Simulation summary

formula	system	functional	remark	result
non-crystalline Ga2O3	O atom (of a hydroxyl; neighbours Ga at 1.88 Å (which has 5 O), Ga at 1.92 Å (5 O); H at 1.012 Å; 1.01 Å from the defect) at interstitial H (charge -1; as a hydroxyl; nearest metals Ga at 2.0 Å, Ga at 2.5 Å, Ga at 2.5 Å, Ga at 3.1 Å and Ga at 3.7 Å)	LAK ΔSCF on r²SCAN geometries	a learned potential made the glass; metals trap two of the electrons, and in HSE06 such forms are almost never as stable as charge +1; without the cell's charged background, about 0.2 eV higher per unit of positive charge	E_B(O 1s) − ⟨E_B(O 1s, defect-free film)⟩ -0.07 eV
amorphous In-Ga-Zn oxide (In:Ga:Zn = 2:1:1)	O atom (of a hydroxyl; neighbours Ga at 1.98 Å (which has 5 O), In at 2.32 Å (5 O), In at 2.34 Å (5 O); H at 0.986 Å; 0.99 Å from the defect) at interstitial H (charge +1; as a hydroxyl; nearest metals Ga at 2.4 Å, In at 2.7 Å, In at 2.8 Å, Ga at 2.9 Å and Zn at 3.0 Å)	r²SCAN ΔSCF	a learned potential made the glass; without the cell's charged background, about 0.2 eV higher per unit of positive charge	E_B(O 1s) − ⟨E_B(O 1s, defect-free film)⟩ 1.44 eV
low-density amorphous InGaZnO4 (5.53 g/cm³)	O atom (of a hydroxyl; neighbours In at 2.20 Å (which has 4 O), In at 2.38 Å (6 O), In at 2.50 Å (5 O); H at 0.982 Å; 0.98 Å from the defect) at interstitial H (charge -1; as a hydroxyl; nearest metals Ga at 2.4 Å, In at 2.6 Å, In at 2.8 Å, Ga at 2.8 Å and In at 2.8 Å)	LAK ΔSCF on r²SCAN geometries	a learned potential made the glass; the structure isn't a minimum in HSE06; metals trap two of the electrons, and in HSE06 such forms are almost never as stable as charge +1; includes a lasting rearrangement of the glass; without the cell's charged background, about 0.2 eV higher per unit of positive charge	E_B(O 1s) − ⟨E_B(O 1s, defect-free film)⟩ 0.69 eV
layer of (001)-oriented m-HfO2 with an amorphous SiO2 underlayer	O atom (bonded to 1 Si at 1.59 Å and 1 Hf at 1.99 Å with an angle of 130°; bonded to the added Hf; 1.9 Å into the amorphous SiO2 from the interface) at interstitial Hf (charge +4; 1.4 Å into the amorphous SiO2 from the interface) in a stack	r²SCAN ΔSCF on HSE06 geometries	atoms' shifts narrowly missed their lab check; one small model of the interface; includes a wider rearrangement of the stack; atoms move off their sites	change in the same atom's O 1s binding energy on introducing the defect 0.33 eV
corundum (aluminum oxide)	P-for-O substitution (PO), charge -1, atom: O with 4 Al at 1.79 to 2.16 Å, 2.8 Å from the defect	HSE06 ΔSCF on r²SCAN geometries	such values missed their lab check	O 1s core-level binding energy shift from the defect-free crystal -1.12 eV
amorphous SiO2 layer on beta-Ga2O3(-201)	mean line of the regular O atoms inside the amorphous SiO2 in a stack	PBEsol ΔSCF on HSE06 geometries	one small model of the interface; includes this model's interface dipole	O 1s core-level shift relative to the mean binding energy inside the β-Ga2O3 1.38 eV
tetragonal rutile tin dioxide	In-H pair (In(Sn)–H(i)), charge 0, atom: O with 2 Sn at 2.02 to 2.03 Å and 1 In at 2.14 Å, 2.1 Å from the defect	HSE06 ΔSCF on r²SCAN geometries	such values missed their lab check	O 1s core-level binding energy shift from the defect-free crystal -0.48 eV
low quartz (silica)	Ge-F pair (Ge(Si)–F(i)), charge -1, atom: O with 1 Si at 1.62 Å and 1 Ge at 1.79 Å, 1.8 Å from the defect	HSE06 ΔSCF on r²SCAN geometries	such values missed their lab check	O 1s core-level binding energy shift from the defect-free crystal -1.89 eV
c-indium(III) oxide	Al-C pair (AlIn–CO), charge +2, on the In site with 6 O at 2.13 to 2.23 Å, atom: O with 1 C at 1.29 Å and 2 In at 2.26 to 2.40 Å, 1.3 Å from the defect	HSE06 ΔSCF on r²SCAN geometries	such values missed their lab check; less sure, as charge may have moved towards the hole	O 1s core-level binding energy shift from the defect-free crystal 2.98 eV
bare TiN(100)	O atom (in O3Ru; bonded to Ru, and to Ti of the surface; one of 3 alike) of the adsorbed product of the step RuO4 → RuO3* + O*, coverage 0.86 per nm²	RPBE ΔSCF on r²SCAN+rVV10 geometries	not checked against measurements; may be in another magnetic state; the product may have lower forms	O 1s binding energy plus the adsorbate-free surface's work function minus the 1s binding energy of O bonded to Ru in gaseous RuO4 -7.13 eV
uncovered (111) face of aluminum	O atom (in CO; bonded to C) of the adsorbed product of the step Ru(dmbd)(CO)3 → Ru(dmbd)(CO)2* + CO* (dmbd = 2,3-dimethylbutadiene), coverage 0.91 per nm²	RPBE ΔSCF on r²SCAN+rVV10 geometries	not checked against measurements; the product may have lower forms	O 1s core-level shift relative to O bonded to C in gas-phase Ru(dmbd)(CO)3, with the work function of the adsorbate-free surface added -2.52 eV
β-Si3N4(0001) slab terminated by 6.0 NH2 and 6.0 NH per square nanometer of surface	O atom (in C2H4O; bonded to C, and to Si of the surface; accepting an H bond from N) of reacted MeCHO (turned into C2H6NO (with NH2 from the slab, on Si)), coverage 0.67 per nm²	HSE06 ΔSCF on r²SCAN+rVV10 geometries	not checked against measurements; other products may be lower	core-level O 1s binding-energy shift (relative to O bonded to C in gaseous MeCHO) -3.15 eV